According to r2SCAN+rVV10, the reaction Mo(PhEt)2 → Mo(PhEt)* + PhEt* (Mo(PhEt)2 = bis(ethylbenzene)molybdenum) on Cu(111) (clean surface) (slab cell with a surface area of 1.48 nm²) (remark: this method missed its lab check on barriers; crowded by its periodic images; the adsorbed molecule is an ion; the path was followed in a higher electronic state; the saddle covers only part of the step) has an energy barrier with respect to the adsorbed state of 1.44 eV.
At the rev-vdW-DF2//r2SCAN+rVV10 level, the reaction O-[C10H23Si]* + HfCp(NMe2)3 → O-Hf(C5H5)(NMe2)2* + [C10H23Si]NMe2 (HfCp(NMe2)3 = (cyclopentadienyl)tris(dimethylamido)hafnium) at a full inhibitor layer of (dimethylamino)dimethyl(octyl)silane (bound by SiMe2(nOct)(NMe2) + H* → SiC10H23* + C2H7N; 2.8 per nm²), less one molecule per cell, on amorphous SiO2 with 4.1×10¹⁴ OH/cm² (slab cell with a surface area of 1.45 nm²) (remark: not checked against measurements; one patch of a glass that a learned potential made; the reference layer relaxed to a lower form; the slab has a lower form) shows an energy of the transition state with respect to the separated reactants of 2.24 eV, an energy barrier with respect to the adsorbed state of 3.02 eV, a ΔE, separated reactants → adsorbed products of 1.05 eV and an energy of the separated products relative to the separated reactants of 0.10 eV.
At the optB88-vdW//r2SCAN+rVV10 level, the reaction Hf(NMe2)4 → C8H23HfN4* + H* (by C-H scission; Hf(NMe2)4 = tetrakis(dimethylamido)hafnium) at a full inhibitor layer of benzenethiol (bound by PhSH → C6H5S* + ½ H2; 2.0 per nm²), less one molecule per cell, on W(110) (clean surface) (slab cell with a surface area of 1.48 nm²) (remark: not checked against measurements) shows an energy of the transition state with respect to the separated reactants of -1.37 eV, an energy barrier with respect to the adsorbed state of 0.58 eV, a transition-state destabilization by the inhibitor (positive if raised), inhibited minus uninhibited surface at their respective best sites of 1.55 eV and a ΔE, separated reactants → adsorbed products of -2.06 eV.
According to transition-state theory on optB88-vdW//r2SCAN+rVV10, the reaction SiH2(NEt2)2 → SiH(NEt2)2* + H* (SiH2(NEt2)2 = bis(diethylamino)silane) at a full inhibitor layer of butanethiol (bound by BuSH → C4H9S* + ½ H2; 5.7 per nm²), less one molecule per cell, on Ru(0001) (clean surface) (1.57 nm² slab cell, gas phase at 10 Pa) (remark: not checked against measurements; an unconfirmed saddle; with estimated vibrations) has an activation energy for reaction out of the adsorbed state from the Arrhenius equation at 250 °C of 1.54 eV, a log10 of the first-order rate constant for reaction of the adsorbed species, in s⁻¹, at 250 °C of -3.4, a log10 kr (reverse reaction, kr in s⁻¹) at 250 °C of 10.8 and a decadic logarithm of the reaction probability per incident molecule at 250 °C of -14.7.